Relaxed structures from a DFT study of SiH3N(CH3)2 adsorbed on Si-terminated CoSi2(111) precovered with 2.7 Me-amd per nm²

They can include metastable forms and reference structures, such as a clean host or a free molecule. Learned potentials proposed many of the starting structures, and made any amorphous part.

A slab (C16Co48H36N8Si96), relaxed in rev-vdW-DF2 with the first 72 atoms held:
204
Lattice="13.1029 0 0 -6.5515 11.3475 0 0 0 30" pbc="T T F"
Si 4.368 0 6
Si 10.919 0 6
Si 1.092 1.891 6
Si 7.643 1.891 6
Si -2.184 3.783 6
Si 4.368 3.783 6
Si 1.092 5.674 6
Si 7.643 5.674 6
Si -2.184 7.565 6
Si 4.368 7.565 6
Si -5.46 9.456 6
Si 1.092 9.456 6
Co 2.184 0 6.772
Co 8.735 0 6.772
Co -1.092 1.891 6.772
Co 5.46 1.891 6.772
Co 2.184 3.783 6.772
Co 8.735 3.783 6.772
Co -1.092 5.674 6.772
Co 5.459 5.674 6.772
Co -4.368 7.565 6.772
Co 2.184 7.565 6.772
Co -1.092 9.456 6.772
Co 5.459 9.456 6.772
Si 0 0 7.544
Si 6.551 0 7.544
Si 3.276 1.891 7.544
Si 9.827 1.891 7.544
Si 0 3.783 7.544
Si 6.551 3.783 7.544
Si -3.276 5.674 7.544
Si 3.276 5.674 7.544
Si 0 7.565 7.544
Si 6.551 7.565 7.544
Si -3.276 9.456 7.544
Si 3.276 9.456 7.544
Si 2.184 0 9.088
Si 8.735 0 9.088
Si -1.092 1.891 9.088
Si 5.46 1.891 9.088
Si 2.184 3.783 9.088
Si 8.735 3.783 9.088
Si -1.092 5.674 9.088
Si 5.459 5.674 9.088
Si -4.368 7.565 9.088
Si 2.184 7.565 9.088
Si -1.092 9.456 9.088
Si 5.459 9.456 9.088
Co 0 0 9.861
Co 6.551 0 9.861
Co 3.276 1.891 9.861
Co 9.827 1.891 9.861
Co 0 3.783 9.861
Co 6.551 3.783 9.861
Co -3.276 5.674 9.861
Co 3.276 5.674 9.861
Co 0 7.565 9.861
Co 6.551 7.565 9.861
Co -3.276 9.456 9.861
Co 3.276 9.456 9.861
Si 4.368 0 10.633
Si 10.919 0 10.633
Si 1.092 1.891 10.633
Si 7.643 1.891 10.633
Si -2.184 3.783 10.633
Si 4.368 3.783 10.633
Si 1.092 5.674 10.633
Si 7.643 5.674 10.633
Si -2.184 7.565 10.633
Si 4.368 7.565 10.633
Si -5.46 9.456 10.633
Si 1.092 9.456 10.633
Si 0.003 0.001 12.176
Si 6.534 0.004 12.178
Si 3.286 1.9 12.176
Si 9.847 1.905 12.178
Si 0.022 3.772 12.171
Si 6.551 3.773 12.176
Si 3.25 5.675 12.182
Si 9.808 5.677 12.17
Si 0.006 7.579 12.173
Si 6.556 7.592 12.181
Si -3.266 9.442 12.181
Si 3.282 9.443 12.175
Co 7.661 1.88 12.934
Co -2.158 3.821 12.947
Co 4.37 3.796 12.943
Co 7.61 5.687 12.943
Co -2.174 7.534 12.946
Co 4.37 7.55 12.944
Co 1.109 9.475 12.945
Co 4.362 11.334 12.925
Co 4.342 -0.001 12.967
Co 1.114 1.867 12.97
Co 1.058 5.686 12.964
Co -5.441 9.486 12.966
Si -1.091 1.892 13.641
Si 8.738 3.791 13.637
Si 8.747 0.009 13.739
Si 5.469 1.897 13.681
Si 2.182 3.79 13.668
Si 2.18 7.568 13.703
Si 8.735 7.563 13.689
Si 5.458 9.446 13.707
Si -1.087 9.454 13.655
Si 2.196 0.004 13.812
Si -1.087 5.678 13.788
Si 5.442 5.666 13.759
Si 7.678 1.864 15.243
Si 7.571 5.667 15.229
Si -2.168 7.524 15.233
Si 4.377 7.518 15.229
Si 1.114 9.514 15.231
Si 4.359 11.312 15.204
Si 4.332 0.041 15.295
Si 1.145 1.84 15.296
Si -2.119 3.82 15.251
Si 4.377 3.789 15.261
Si 1.039 5.667 15.272
Si -5.435 9.493 15.255
Co -1.063 1.863 15.902
Co 2.172 3.762 15.935
Co 8.762 3.784 15.9
Co -1.108 9.473 15.921
Co 5.499 1.9 15.961
Co 2.174 7.582 16.016
Co 8.718 7.552 15.999
Co 5.457 9.408 16.034
Co 8.783 0.026 16.134
Co 5.408 5.66 16.165
Co -1.095 5.699 16.328
Co -4.356 11.338 16.374
Si 9.894 1.981 16.543
Si 3.156 5.639 16.613
Si 9.717 5.657 16.567
Si 0.045 7.68 16.595
Si -3.218 9.361 16.573
Si 6.457 11.331 16.578
Si 6.56 0.021 16.675
Si 3.338 1.953 16.743
Si 0.015 3.724 16.703
Si 6.582 3.76 16.662
Si 6.595 7.579 16.684
Si 3.298 9.396 16.663
N 2.631 10.595 18.029
N 5.881 6.346 18.07
H 11.116 0.046 18.302
N -1.259 5.752 18.346
H 4.244 7.645 18.311
H -2.155 7.654 18.343
N 6.975 4.306 18.432
H 7.626 9.448 18.385
N 0.329 10.736 18.44
N -4.355 11.223 18.406
N -0.216 3.708 18.521
H 0.555 1.787 18.596
N 3.326 1.871 18.576
H 4.246 3.729 18.621
H 7.679 2.39 18.822
C 6.724 5.534 18.832
C 1.503 10.269 18.797
H -1.699 10.976 18.805
C 4.898 7.028 18.943
C 3.676 11.169 18.907
C -0.827 4.753 19.105
C -1.842 6.884 19.059
C -4.984 10.107 19.11
C 2.772 0.798 19.169
C 0.166 2.539 19.292
C 3.951 2.944 19.332
C 7.75 3.392 19.271
H 8.815 3.672 19.297
C -0.822 10.572 19.323
H 9.861 0.759 19.364
H 4.276 6.282 19.469
H -2.736 6.595 19.642
H -1.021 9.516 19.554
H 5.384 7.692 19.678
H -4.244 9.497 19.666
H 3.979 10.466 19.702
H -0.7 2.086 19.808
H -1.114 7.337 19.758
H -5.755 10.455 19.824
H 4.859 2.605 19.863
H 0.904 8.578 19.948
H 0.948 2.774 20.033
H 7.411 7.168 20.041
H 2.642 8.93 20.035
C 1.648 9.389 20.005
H 3.254 3.398 20.059
C 7.332 6.074 20.096
H 8.341 5.662 20.235
H 7.341 3.364 20.295
H -0.655 11.125 20.264
C -1.006 4.791 20.601
C 2.806 0.652 20.67
H -2.071 4.888 20.864
H 1.479 9.934 20.949
H -0.494 5.667 21.03
H 6.739 5.814 20.99
H -3.328 11.022 20.955
H 1.788 0.693 21.09
H 3.406 1.434 21.145
H -0.613 3.895 21.089

A slab (C16Co48H36N8Si96), relaxed in rev-vdW-DF2 with the first 72 atoms held:
204
Lattice="13.1029 0 0 -6.5515 11.3475 0 0 0 30" pbc="T T F"
Si 4.368 0 6
Si 10.919 0 6
Si 1.092 1.891 6
Si 7.643 1.891 6
Si -2.184 3.783 6
Si 4.368 3.783 6
Si 1.092 5.674 6
Si 7.643 5.674 6
Si -2.184 7.565 6
Si 4.368 7.565 6
Si -5.46 9.456 6
Si 1.092 9.456 6
Co 2.184 0 6.772
Co 8.735 0 6.772
Co -1.092 1.891 6.772
Co 5.46 1.891 6.772
Co 2.184 3.783 6.772
Co 8.735 3.783 6.772
Co -1.092 5.674 6.772
Co 5.459 5.674 6.772
Co -4.368 7.565 6.772
Co 2.184 7.565 6.772
Co -1.092 9.456 6.772
Co 5.459 9.456 6.772
Si 0 0 7.544
Si 6.551 0 7.544
Si 3.276 1.891 7.544
Si 9.827 1.891 7.544
Si 0 3.783 7.544
Si 6.551 3.783 7.544
Si -3.276 5.674 7.544
Si 3.276 5.674 7.544
Si 0 7.565 7.544
Si 6.551 7.565 7.544
Si -3.276 9.456 7.544
Si 3.276 9.456 7.544
Si 2.184 0 9.088
Si 8.735 0 9.088
Si -1.092 1.891 9.088
Si 5.46 1.891 9.088
Si 2.184 3.783 9.088
Si 8.735 3.783 9.088
Si -1.092 5.674 9.088
Si 5.459 5.674 9.088
Si -4.368 7.565 9.088
Si 2.184 7.565 9.088
Si -1.092 9.456 9.088
Si 5.459 9.456 9.088
Co 0 0 9.861
Co 6.551 0 9.861
Co 3.276 1.891 9.861
Co 9.827 1.891 9.861
Co 0 3.783 9.861
Co 6.551 3.783 9.861
Co -3.276 5.674 9.861
Co 3.276 5.674 9.861
Co 0 7.565 9.861
Co 6.551 7.565 9.861
Co -3.276 9.456 9.861
Co 3.276 9.456 9.861
Si 4.368 0 10.633
Si 10.919 0 10.633
Si 1.092 1.891 10.633
Si 7.643 1.891 10.633
Si -2.184 3.783 10.633
Si 4.368 3.783 10.633
Si 1.092 5.674 10.633
Si 7.643 5.674 10.633
Si -2.184 7.565 10.633
Si 4.368 7.565 10.633
Si -5.46 9.456 10.633
Si 1.092 9.456 10.633
Si 6.535 0.007 12.175
Si 13.09 0 12.179
Si 3.282 1.898 12.172
Si 9.842 1.909 12.178
Si 0.02 3.772 12.17
Si 6.556 3.764 12.176
Si 3.252 5.675 12.179
Si 9.808 5.675 12.169
Si 0.011 7.59 12.174
Si 6.559 7.588 12.178
Si -3.266 9.442 12.178
Si 3.281 9.443 12.171
Co -2.16 3.821 12.947
Co 4.37 3.796 12.94
Co 7.613 5.681 12.942
Co -2.174 7.535 12.938
Co 4.374 7.549 12.934
Co 4.34 11.337 12.941
Co 1.108 1.867 12.967
Co 7.666 1.871 12.964
Co 1.057 5.688 12.958
Co -5.44 9.485 12.96
Co 1.117 9.489 12.958
Co -2.209 11.346 12.962
Si -1.095 1.894 13.643
Si 8.739 3.791 13.648
Si -1.088 9.455 13.647
Si 5.463 1.896 13.665
Si 2.179 3.789 13.66
Si 5.446 5.667 13.749
Si 2.183 7.568 13.69
Si 8.735 7.559 13.685
Si 5.46 9.446 13.692
Si 2.195 0.006 13.804
Si 8.74 0.009 13.789
Si -1.088 5.682 13.78
Si -2.114 3.831 15.247
Si 7.579 5.656 15.227
Si -2.172 7.526 15.225
Si 4.379 7.524 15.214
Si -5.421 9.495 15.246
Si 4.339 11.323 15.226
Si 4.33 0.041 15.291
Si 1.144 1.842 15.292
Si 7.67 1.838 15.291
Si 4.364 3.798 15.255
Si 1.032 5.669 15.264
Si 1.112 9.537 15.259
Co -1.064 1.865 15.906
Co 5.481 1.906 15.933
Co 2.159 3.772 15.926
Co 8.764 3.767 15.914
Co -1.11 9.475 15.909
Co 8.721 7.542 15.995
Co 2.171 7.577 15.992
Co 5.481 9.413 16.007
Co 5.408 5.665 16.151
Co 8.781 0.009 16.32
Co -1.096 5.716 16.318
Co -4.354 11.341 16.36
Si 9.917 1.992 16.559
Si 3.157 5.64 16.6
Si 9.721 5.649 16.579
Si 0.045 7.69 16.574
Si -3.223 9.36 16.565
Si 3.33 9.362 16.583
Si 6.461 11.334 16.568
Si 3.325 1.96 16.731
Si 0 3.731 16.71
Si 6.569 3.761 16.653
Si 6.598 7.579 16.67
Si -0.038 11.346 16.72
N 5.903 6.373 18.041
H 11.043 0.032 18.317
N -1.218 5.829 18.339
H -2.258 7.656 18.328
H 4.264 7.67 18.33
N 2.393 11.268 18.345
N 6.973 4.321 18.42
H 7.651 9.433 18.362
N -4.42 11.261 18.392
N -0.229 3.758 18.529
N 0.104 11.124 18.538
H 0.344 1.769 18.649
N 3.251 1.915 18.565
H 4.239 3.738 18.6
H -1.933 10.764 18.636
H 7.68 2.409 18.833
C 6.764 5.563 18.795
C 4.911 7.019 18.934
C 10.225 0.005 19.045
C -1.733 7.005 19.037
C -0.762 4.85 19.106
C -5.039 10.138 19.094
C 1.319 11.137 19.112
C 2.659 0.862 19.158
C 0.089 2.591 19.331
C 3.854 3 19.319
C 7.74 3.413 19.275
H 8.804 3.698 19.317
C -1.089 10.878 19.327
H 4.285 6.251 19.421
H -0.912 7.595 19.49
H 10.292 0.928 19.654
H 5.394 7.645 19.703
H -4.305 9.587 19.714
H -5.871 10.466 19.746
H 3.843 10.483 19.706
H -2.45 6.736 19.833
H -0.777 2.261 19.932
H 4.701 2.657 19.941
H -1.013 9.942 19.907
H 5.25 0.365 20.017
H 0.942 2.775 20.003
H 3.12 3.52 19.962
H 8.493 5.789 20.028
C 7.444 6.123 20.011
H 7.434 7.219 19.987
H 7.316 3.395 20.293
C -0.826 4.948 20.611
C 1.451 11.015 20.61
C 2.604 0.756 20.661
H -0.479 5.935 20.947
H 1.919 10.053 20.876
H 8.651 0.46 21.01
H 1.561 0.697 21.009
H -1.862 4.829 20.971
H 6.972 5.787 20.951
H -3.451 11.182 21.003
H -0.211 4.185 21.096
H 0.484 11.075 21.117
H 3.084 1.608 21.152

A slab (C16Co48H36N8Si96), relaxed in rev-vdW-DF2 with the first 72 atoms held:
204
Lattice="13.1029 0 0 -6.5515 11.3475 0 0 0 30" pbc="T T F"
Si 4.368 0 6
Si 10.919 0 6
Si 1.092 1.891 6
Si 7.643 1.891 6
Si -2.184 3.783 6
Si 4.368 3.783 6
Si 1.092 5.674 6
Si 7.643 5.674 6
Si -2.184 7.565 6
Si 4.368 7.565 6
Si -5.46 9.456 6
Si 1.092 9.456 6
Co 2.184 0 6.772
Co 8.735 0 6.772
Co -1.092 1.891 6.772
Co 5.46 1.891 6.772
Co 2.184 3.783 6.772
Co 8.735 3.783 6.772
Co -1.092 5.674 6.772
Co 5.459 5.674 6.772
Co -4.368 7.565 6.772
Co 2.184 7.565 6.772
Co -1.092 9.456 6.772
Co 5.459 9.456 6.772
Si 0 0 7.544
Si 6.551 0 7.544
Si 3.276 1.891 7.544
Si 9.827 1.891 7.544
Si 0 3.783 7.544
Si 6.551 3.783 7.544
Si -3.276 5.674 7.544
Si 3.276 5.674 7.544
Si 0 7.565 7.544
Si 6.551 7.565 7.544
Si -3.276 9.456 7.544
Si 3.276 9.456 7.544
Si 2.184 0 9.088
Si 8.735 0 9.088
Si -1.092 1.891 9.088
Si 5.46 1.891 9.088
Si 2.184 3.783 9.088
Si 8.735 3.783 9.088
Si -1.092 5.674 9.088
Si 5.459 5.674 9.088
Si -4.368 7.565 9.088
Si 2.184 7.565 9.088
Si -1.092 9.456 9.088
Si 5.459 9.456 9.088
Co 0 0 9.861
Co 6.551 0 9.861
Co 3.276 1.891 9.861
Co 9.827 1.891 9.861
Co 0 3.783 9.861
Co 6.551 3.783 9.861
Co -3.276 5.674 9.861
Co 3.276 5.674 9.861
Co 0 7.565 9.861
Co 6.551 7.565 9.861
Co -3.276 9.456 9.861
Co 3.276 9.456 9.861
Si 4.368 0 10.633
Si 10.919 0 10.633
Si 1.092 1.891 10.633
Si 7.643 1.891 10.633
Si -2.184 3.783 10.633
Si 4.368 3.783 10.633
Si 1.092 5.674 10.633
Si 7.643 5.674 10.633
Si -2.184 7.565 10.633
Si 4.368 7.565 10.633
Si -5.46 9.456 10.633
Si 1.092 9.456 10.633
Si 3.287 1.897 12.175
Si 9.838 1.897 12.175
Si 0.01 3.778 12.176
Si 6.562 3.779 12.176
Si 3.261 5.683 12.181
Si 9.813 5.683 12.181
Si -0.001 7.577 12.18
Si 6.551 7.577 12.18
Si -3.276 9.449 12.181
Si 3.276 9.449 12.181
Si -0.012 11.344 12.181
Si 6.539 11.344 12.181
Co 1.106 1.876 12.939
Co 7.657 1.876 12.938
Co -2.173 3.802 12.939
Co 4.379 3.802 12.939
Co -2.182 7.561 12.945
Co 4.369 7.561 12.945
Co -5.456 9.465 12.944
Co 1.096 9.465 12.944
Co 1.07 5.686 12.954
Co 7.622 5.686 12.954
Co -2.202 11.341 12.953
Co 4.35 11.341 12.953
Si -1.089 1.895 13.661
Si 5.462 1.895 13.661
Si 2.184 3.785 13.663
Si 8.736 3.785 13.663
Si -4.368 7.571 13.716
Si 2.184 7.571 13.716
Si -1.092 9.454 13.715
Si 5.46 9.454 13.715
Si -1.097 5.682 13.758
Si 5.455 5.682 13.758
Si -4.37 11.344 13.757
Si 2.182 11.344 13.757
Si 4.343 0.002 15.247
Si 10.894 0.002 15.248
Si 1.12 1.852 15.243
Si 7.671 1.852 15.243
Si -2.158 3.819 15.243
Si 4.394 3.82 15.243
Si 1.066 5.668 15.248
Si 7.618 5.668 15.248
Si -2.167 7.544 15.232
Si 4.385 7.545 15.232
Si -5.442 9.473 15.231
Si 1.109 9.473 15.231
Co -1.062 1.93 15.938
Co 5.49 1.93 15.938
Co 2.214 3.741 15.94
Co 8.765 3.741 15.94
Co -4.36 7.573 16.038
Co 2.192 7.573 16.038
Co -1.082 9.446 16.038
Co 5.469 9.446 16.038
Co -1.122 5.686 16.155
Co 5.429 5.687 16.154
Co -4.397 11.33 16.155
Co 2.154 11.33 16.155
Si 6.461 0.043 16.607
Si 13.013 0.043 16.608
Si 3.184 5.63 16.61
Si 9.735 5.63 16.61
Si 3.31 1.893 16.657
Si 9.862 1.894 16.658
Si 0.034 3.78 16.657
Si 6.586 3.78 16.657
Si 0.05 7.609 16.688
Si 6.601 7.609 16.689
Si -3.223 9.411 16.685
Si 3.328 9.411 16.685
N -0.655 6.397 18.055
N 5.896 6.397 18.055
N -3.927 10.617 18.054
N 2.624 10.617 18.054
H -2.324 7.65 18.339
H 4.228 7.652 18.339
H 0.954 9.364 18.337
H 7.506 9.364 18.338
N 3.667 1.333 18.444
N 10.218 1.333 18.445
N 0.39 4.335 18.445
N 6.942 4.336 18.444
C 3.48 0.083 18.809
C 10.031 0.083 18.809
H 1.195 2.453 18.826
H 7.748 2.454 18.826
H 4.47 3.216 18.827
H 11.021 3.215 18.828
C 0.201 5.585 18.811
C 6.753 5.585 18.811
C -1.651 7.028 18.946
C 4.899 7.027 18.946
C -4.923 9.986 18.945
C 1.627 9.986 18.945
C 4.453 2.221 19.296
C 11.004 2.221 19.297
C 1.178 3.447 19.296
C 7.729 3.448 19.296
H -1.061 1.872 19.39
H 5.492 1.873 19.387
H 2.216 3.797 19.386
H 8.767 3.798 19.389
H 4.297 6.247 19.447
H -5.522 10.767 19.449
H 1.028 10.767 19.448
H -2.251 6.248 19.451
H -1.176 7.671 19.708
H 5.373 7.668 19.71
H -4.449 9.343 19.707
H 2.101 9.343 19.707
H 1.979 5.902 19.947
H 8.531 5.905 19.946
H -1.289 11.108 19.935
H 5.261 11.108 19.938
C 0.906 6.147 20.011
C 7.458 6.148 20.011
H 0.809 7.238 20.045
H 7.36 7.238 20.045
H -2.464 9.778 20.044
H 4.087 9.777 20.043
C -2.363 10.868 20.007
C 4.187 10.867 20.008
H 4 2.288 20.301
H 10.549 2.288 20.302
H 0.725 3.379 20.301
H 7.275 3.379 20.3
H 0.526 5.728 20.959
H 7.079 5.728 20.958
H -2.735 11.292 20.955
H 3.813 11.289 20.956

A slab (C16Co48H36N8Si96), relaxed in rev-vdW-DF2 with the first 72 atoms held:
204
Lattice="13.1029 0 0 -6.5515 11.3475 0 0 0 30" pbc="T T F"
Si 4.368 0 6
Si 10.919 0 6
Si 1.092 1.891 6
Si 7.643 1.891 6
Si -2.184 3.783 6
Si 4.368 3.783 6
Si 1.092 5.674 6
Si 7.643 5.674 6
Si -2.184 7.565 6
Si 4.368 7.565 6
Si -5.46 9.456 6
Si 1.092 9.456 6
Co 2.184 0 6.772
Co 8.735 0 6.772
Co -1.092 1.891 6.772
Co 5.46 1.891 6.772
Co 2.184 3.783 6.772
Co 8.735 3.783 6.772
Co -1.092 5.674 6.772
Co 5.459 5.674 6.772
Co -4.368 7.565 6.772
Co 2.184 7.565 6.772
Co -1.092 9.456 6.772
Co 5.459 9.456 6.772
Si 0 0 7.544
Si 6.551 0 7.544
Si 3.276 1.891 7.544
Si 9.827 1.891 7.544
Si 0 3.783 7.544
Si 6.551 3.783 7.544
Si -3.276 5.674 7.544
Si 3.276 5.674 7.544
Si 0 7.565 7.544
Si 6.551 7.565 7.544
Si -3.276 9.456 7.544
Si 3.276 9.456 7.544
Si 2.184 0 9.088
Si 8.735 0 9.088
Si -1.092 1.891 9.088
Si 5.46 1.891 9.088
Si 2.184 3.783 9.088
Si 8.735 3.783 9.088
Si -1.092 5.674 9.088
Si 5.459 5.674 9.088
Si -4.368 7.565 9.088
Si 2.184 7.565 9.088
Si -1.092 9.456 9.088
Si 5.459 9.456 9.088
Co 0 0 9.861
Co 6.551 0 9.861
Co 3.276 1.891 9.861
Co 9.827 1.891 9.861
Co 0 3.783 9.861
Co 6.551 3.783 9.861
Co -3.276 5.674 9.861
Co 3.276 5.674 9.861
Co 0 7.565 9.861
Co 6.551 7.565 9.861
Co -3.276 9.456 9.861
Co 3.276 9.456 9.861
Si 4.368 0 10.633
Si 10.919 0 10.633
Si 1.092 1.891 10.633
Si 7.643 1.891 10.633
Si -2.184 3.783 10.633
Si 4.368 3.783 10.633
Si 1.092 5.674 10.633
Si 7.643 5.674 10.633
Si -2.184 7.565 10.633
Si 4.368 7.565 10.633
Si -5.46 9.456 10.633
Si 1.092 9.456 10.633
Si 0.016 0.017 12.176
Si 6.564 0.017 12.178
Si 3.297 1.881 12.171
Si 9.824 1.881 12.172
Si -0.032 3.784 12.171
Si 6.525 3.78 12.18
Si -3.271 5.699 12.179
Si 3.283 5.686 12.171
Si 0.009 7.55 12.178
Si 6.564 7.539 12.178
Si -3.275 9.462 12.174
Si 3.26 9.457 12.175
Co 1.113 1.931 12.944
Co 1.101 5.638 12.94
Co 4.388 7.581 12.943
Co 7.633 9.447 12.917
Co 4.383 11.336 12.936
Co 7.648 1.915 12.966
Co 4.335 3.794 12.961
Co 10.871 3.793 12.955
Co 7.655 5.638 12.963
Co -2.168 7.598 12.954
Co 1.065 9.453 12.961
Co -2.161 11.328 12.971
Si 2.184 0.004 13.636
Si -1.092 1.897 13.64
Si 2.189 7.559 13.647
Si 8.742 0.002 13.663
Si 5.455 1.9 13.674
Si -1.095 5.673 13.673
Si 5.455 5.674 13.702
Si 8.731 7.56 13.688
Si 5.468 9.463 13.735
Si 2.19 3.784 13.783
Si 8.721 3.766 13.805
Si -1.082 9.463 13.801
Si 1.159 1.929 15.247
Si 1.109 5.623 15.224
Si -2.169 7.604 15.239
Si 4.39 7.617 15.228
Si 7.623 9.435 15.193
Si 4.399 11.319 15.247
Si 7.671 1.904 15.298
Si 4.312 3.776 15.268
Si 10.838 3.756 15.254
Si 7.654 5.596 15.257
Si 1.047 9.481 15.287
Si -2.122 11.306 15.299
Co -1.064 1.889 15.904
Co 5.461 1.886 15.943
Co 2.165 7.568 15.913
Co -4.333 11.325 15.894
Co 2.211 11.336 15.929
Co -1.107 5.659 15.971
Co 5.45 5.686 16.016
Co 8.709 7.537 16.001
Co 5.503 9.481 16.131
Co 2.177 3.803 16.323
Co 8.718 3.762 16.348
Co -1.087 9.434 16.356
Si 0.073 0.087 16.544
Si -0.114 3.764 16.564
Si 6.421 3.765 16.642
Si -3.23 5.739 16.581
Si 3.319 5.779 16.595
Si 0.055 7.465 16.555
Si -3.375 9.443 16.564
Si 6.604 0.048 16.736
Si 3.297 1.837 16.706
Si 9.886 1.819 16.698
Si 6.568 7.5 16.663
Si 3.276 9.462 16.66
N 5.896 8.696 18.022
N 1.971 3.843 18.338
H 1.145 5.775 18.342
H -5.273 9.487 18.304
N 8.863 3.942 18.369
H 7.553 5.581 18.416
H -2.223 7.523 18.358
N 3.592 8.826 18.426
N -1.1 9.3 18.385
N 3.02 1.801 18.518
N 10.103 2.007 18.506
H 11.008 0.142 18.578
H -2.713 11.248 18.6
N 0 11.312 18.569
H 7.334 1.883 18.652
C 4.765 8.359 18.784
H 1.565 9.073 18.798
C 6.941 9.26 18.908
C 1.349 4.958 19.047
C 2.369 2.827 19.093
C 9.596 3.104 19.096
C 8.182 5.006 19.108
C -1.716 8.171 19.082
C 10.849 1.003 19.244
C -0.543 10.228 19.153
C 3.381 0.622 19.285
C 7.067 1.077 19.348
C 2.44 8.656 19.309
H 6.577 10.193 19.373
H 0.383 4.675 19.506
H 2.237 7.599 19.527
H 11.845 1.368 19.555
H 8.891 5.714 19.577
H -0.968 7.552 19.613
H 2.495 0.131 19.726
H 7.242 8.548 19.695
H 2.009 5.348 19.844
H -2.473 8.509 19.816
H 7.969 0.8 19.922
H 7.524 4.591 19.895
H 4.165 6.649 19.904
H 6.308 1.48 20.042
H 5.902 7.004 20.006
C 4.907 7.461 19.979
H 10.294 0.648 20.133
H 4.101 0.859 20.087
H 2.612 9.198 20.257
C 2.098 2.821 20.576
C 9.842 3.356 20.561
H 10.145 4.401 20.721
C -0.513 10.077 20.653
H 1.032 3.01 20.773
H 4.731 7.991 20.93
H -0.123 9.087 20.933
H 2.371 1.871 21.043
H 10.627 2.705 20.959
H 2.663 3.623 21.078
H -1.528 10.146 21.076
H 0.109 10.841 21.129
H 8.926 3.192 21.153
